Computed values

formula, symmetry, system, method, zero-phonon transition energy for hole capture by the q = +1 defect [eV], Franck–Condon relaxation energy on hole trapping by the +1 charge state [eV], mean phonon energy of the q → q + 1 hole-capture transition with q = +1 [meV], crossing-point barrier for nonradiative multiphonon hole capture by the center in charge state +1 [eV], "Eem (radiative h⁺ capture, initial charge +1) [eV]", emission FWHM at 300 K for hole capture in charge state +1 [eV]
zinc-blende CdS, F-43m, C on Cd's site, DD-RSH-CAM, 1.42, 0.65, 39, 0.23, 0.77, 0.47